Computed values

trigonal MoCrC in P3m1
functional: r²SCAN
density of states within about 0.2 eV of the Fermi level: 0.628 states/eV per atom
mean Fermi velocity: 4.415 10⁵ m/s

tetragonal CaCu4Zn2 in I4/mmm
functional: WC
density of states within about 0.2 eV of the Fermi level: 0.354 states/eV per atom

(010) orthorhombic Mg2La3Pt2AuIn surface in Amm2, 6.6 Å film
functional: HISS
density of states within about 0.2 eV of the Fermi level: 0.600 states/eV per atom

CaLaAuZn in F-43m, (110) surface, 7.7 Å film
functional: HSE06
density of states within about 0.2 eV of the Fermi level: 0.759 states/eV per atom

(311) cubic TaW surface in Fd-3m, 3.9 Å film
functional: PBEsol
density of states within about 0.2 eV of the Fermi level: 1.203 states/eV per atom

orthorhombic TiTa2Mo in Immm
functional: LDA
density of states within about 0.2 eV of the Fermi level: 1.147 states/eV per atom
mean Fermi velocity: 3.943 10⁵ m/s

Mg4GaSn, (101) slab, about 11 Å thick ({111} on the underlying cubic axes), with Cd for the outermost Mg
functional: r²SCAN
remark: doubtful
density of states within about 0.2 eV of the Fermi level: 0.412 states/eV per atom

(001) orthorhombic RhSb surface in Pnma, 15.8 Å film
functional: HSEsol
density of states within about 0.2 eV of the Fermi level: 0.297 states/eV per atom

(10-10) hexagonal TiMoSi surface in P-62m, 11.9 Å film
functional: PBEsol
density of states within about 0.2 eV of the Fermi level: 0.796 states/eV per atom

(010) orthorhombic Au2Al surface in Cmc21, 8.9 Å film
functional: PBEsol
density of states within about 0.2 eV of the Fermi level: 0.382 states/eV per atom

(110) cubic TaMn2Si surface in Fm-3m, 8.2 Å film
functional: HISS
density of states within about 0.2 eV of the Fermi level: 0.169 states/eV per atom
spin polarisation near the Fermi level: -66.90 %
largest spin moment on one atom: 3.515 μB

VMo3, (010) slab, about 9 Å thick ({110} on the underlying cubic axes)
functional: HSE06
remark: doubtful
density of states within about 0.2 eV of the Fermi level: 0.574 states/eV per atom

(100) monoclinic Hf2Ta3Si4 surface in P21/c, 12.8 Å film
functional: HISS
remark: doubtful: the average over energy may be far from the value at the Fermi level itself, and can even change the other way
density of states within about 0.2 eV of the Fermi level: 0.303 states/eV per atom

MnTe2 in P-3m1, sheet, 1 layer
functional: r2SCAN+rVV10
density of states within about 0.2 eV of the Fermi level: 0.380 states/eV per atom
spin polarisation near the Fermi level: 78.26 %
largest spin moment on one atom: 3.644 μB
orbital moment of the most magnetic element: 0.063 μB

(10-10) trigonal Ta4W2Mo3 surface in P-3m1, 15.6 Å film
functional: HSE06
density of states within about 0.2 eV of the Fermi level: 0.626 states/eV per atom

tetragonal TiTaCu in P4/nmm
functional: r²SCAN
density of states within about 0.2 eV of the Fermi level: 0.910 states/eV per atom

(11-20) rhombohedral Mg2LaAu4Zn surface in R-3m, 4.5 Å film
functional: r²SCAN
density of states within about 0.2 eV of the Fermi level: 0.528 states/eV per atom

(100) tetragonal TiTa8 surface in I4/mmm, 4.9 Å film
functional: PBEsol
remark: doubtful
density of states within about 0.2 eV of the Fermi level: 0.827 states/eV per atom

Sc4BBi2 in I4/mmm, (001) surface, 22.4 Å film
functional: LDA
density of states within about 0.2 eV of the Fermi level: 0.750 states/eV per atom

(0001) trigonal Pt3Pd2Zn4 surface in P-3m1, 8.0 Å film
functional: BLYP
remark: doubtful
density of states within about 0.2 eV of the Fermi level: 0.254 states/eV per atom

BaCu2In in R-3m, (11-20) surface, 4.5 Å film
functional: HISS+SOC
density of states within about 0.2 eV of the Fermi level: 0.744 states/eV per atom

(001) tetragonal ZrVGe surface in I4/mmm, 21.6 Å film
functional: LDA
density of states within about 0.2 eV of the Fermi level: 0.678 states/eV per atom

monoclinic V2MoSe6 in C2/m
functional: OFR2
remark: doubtful
density of states within about 0.2 eV of the Fermi level: 0.349 states/eV per atom

(100) tetragonal MgTiNi surface in P4/nmm, 7.5 Å film
functional: PBEsol
density of states within about 0.2 eV of the Fermi level: 0.940 states/eV per atom

(100) orthorhombic TaCo2B4 surface in Immm, 7.6 Å film
functional: HSE06
density of states within about 0.2 eV of the Fermi level: 0.194 states/eV per atom

(010) monoclinic TiAl5 surface in C2/m, 4.3 Å film
functional: rev-vdW-DF2
density of states within about 0.2 eV of the Fermi level: 0.442 states/eV per atom

trigonal Ta2Nb2CN in P3m1
functional: BEEF-vdW
density of states within about 0.2 eV of the Fermi level: 0.397 states/eV per atom

MgHfNiCu in F-43m
functional: SG4
density of states within about 0.2 eV of the Fermi level: 0.712 states/eV per atom
mean Fermi velocity: 4.341 10⁵ m/s

(010) orthorhombic SrAg2InGa surface in Imm2, 8.9 Å film
functional: rMS-RPBEl
remark: doubtful
density of states within about 0.2 eV of the Fermi level: 0.378 states/eV per atom

(001) tetragonal TbScGe surface in I4/mmm, 7.7 Å film
functional: HSE12s
density of states within about 0.2 eV of the Fermi level: 0.573 states/eV per atom
spin polarisation near the Fermi level: 73.30 %
largest spin moment on one atom: 6.251 μB

tetragonal TiMoCu in P4/nmm
functional: HSE06
density of states within about 0.2 eV of the Fermi level: 0.380 states/eV per atom

(100) orthorhombic In2Sn5 surface in Immm, 8.5 Å film
functional: r²SCAN
remark: doubtful
density of states within about 0.2 eV of the Fermi level: 0.338 states/eV per atom